DFT results

DFT-HSE06 predicts that a (001) slab of SnF₃ (Fm3̄m) (8.7 Å thick film) has an IP of 8.8 eV.

MVS gives a (010) slab of ScPdP (Pnma) (7.6 Å thick film) an IP of 4.2 eV.